DFT results

compound	method	remark	step-edge exchange rate per path for adatom descent at 25 °C [s⁻¹]	step-edge exchange rate per path for adatom descent at 100 °C [s⁻¹]	step-edge exchange rate per path for adatom descent at 250 °C [s⁻¹]	step-edge exchange rate per path for adatom descent at 400 °C [s⁻¹]
a single Sb adatom at a B step (with a triangular microfacet) of Au(111)	transition-state theory on RPBE with r2SCAN+rVV10's prefactor	the same calculation in r2SCAN+rVV10 missed its lab check on barriers; the prefactor is assumed, and may be tenfold off	2.5e+08	1.6e+09	1.3e+10	4.2e+10